Crystal	Case	Method	Bond length from Nb to the ligand's phosphoryl O [Å]	Nb–O(oxo) bond distance [angstrom]	min. bond length (Nb-OH) [angstrom]	Longest Nb–O(hydroxide) bond length [angstrom]	min. Nb–water bond length [angstrom]	Longest Nb–OH2 bond length [angstrom]
water-solvated [NbO(H2PO4)(OH)2(H2O)2] complex	distorted octahedral, singlet, ligand bound by 1 phosphoryl O, protonated at phosphoryl O ×2; ligand, in any protonation state: phosphate	B3LYP-D4/C-PCM with no outer waters	2.081	1.729	1.929	1.960	2.238	2.451